Computed values

An ordered monolayer of the carboxylic acid C19H38O2 (R-COOH → RCOO* + ½ H2, R = octadecyl) on (111) face of bare gold (Γ = 4.58 molecules nm⁻², 1/cell) was studied in BEEF-vdW on rev-vdW-DF2 geometries (remark: not checked against measurements; without the herringbone reconstruction), where its ΔE_rxn per molecule (vs uncoated surface + gas, negative if favourable) equals -0.64 eV and its work function of the bare surface equals 5.33 eV.
C₂H₂ adsorbed on the clean, buckled-dimer Ge(100)-p(2×2) surface (molecular adsorption, coverage 0.78 nm⁻²) was studied in r2SCAN+rVV10, where its energy cost of deforming the surface to its adsorbed geometry equals 0.55 eV, its adsorbate contribution to the deformation energy equals 2.47 eV, its interaction energy of the deformed adsorbate and surface equals -5.07 eV, its change in nonlocal dispersion energy on adsorption equals -0.16 eV, its change in zero-point energy upon adsorption equals 0.10 eV and its largest harmonic wavenumber of the adsorbed species equals 3124 cm^-1.
Within scalar-relativistic r2SCAN, an isolated pair of neutral Se and Sr atoms (lowest electronic state found, positive if the Sr end is positive) is found to have a dipole moment μ at an interatomic distance of 0.7 Å of 2.30 D, a dipole moment μ at an interatomic distance of 0.8 Å of 2.44 D, a dipole moment μ at an interatomic distance of 0.9 Å of 2.49 D, a dipole moment μ at an interatomic distance of 1 Å of 2.48 D, a dipole moment μ at an interatomic distance of 1.1 Å of 0.34 D and a dipole moment μ at an interatomic distance of 1.2 Å of 0.71 D.
Within LDA on r2SCAN+rVV10 geometries, a free-standing (001) slab of monoclinic (P21/c) HfO₂ with 6 cation layers (peroxide-type oxygen adsorption on both sides, 1 O per side per 26 Å² cell) (remark: not checked against measurements) is found to have a surface formation energy (mean of both faces, relative to the crystal and free O2 at 0 K) of 1.74 J m⁻², a formation energy relative to monoclinic P21/c bulk and gas-phase O₂ at 0 K of 478.0 meV per cation, a ΔE per O added as peroxide (from bare film + O₂, ΔE < 0 favourable) of -0.403 eV and an absolute difference in E_vac between the top and bottom surfaces of 0.00 eV.